Calculated properties

Formula  Case  Theory  Remark  Result
amorphous InGaZnO4 (cooled at 3 K/ps)  O atom (bonded to 2 In, 1 Ga and 1 Zn; 3.01 Å from the defect) at an O vacancy (charge 0; the missing O was bonded to 2 In and 1 Ga; nearest metals Ga at 1.6 Å, In at 1.8 Å, In at 2.4 Å, Ga at 3.3 Å and Zn at 3.4 Å)  r²SCAN  not checked against measurements; a learned potential made the glass; with the core hole its sign may differ  initial-state O 1s core-level shift (CLS) from the mean O binding energy in the defect-free film -0.04 eV; initial-state oxygen 1s core-electron binding energy minus that of the same atom without the defect -0.10 eV
Ru(0001)-(1×1)-H with H in all fcc hollows  surface Ru atom (bonded to 2 H and 9 Ru; level with the adsorbate-free surface's top heavy atom; one of 3 alike) beside reacted (3-aminopropyl)triethoxysilane (turned into C9H24NO3Si (with H from the slab, with no bond to the surface)), coverage 0.63 per nm²  r2SCAN on r2SCAN+rVV10 geometries  other products may be lower  ground-state QTAIM charge of Ru 0.08 e; final-state Bader charge of Ru, including the core-hole charge -0.23 e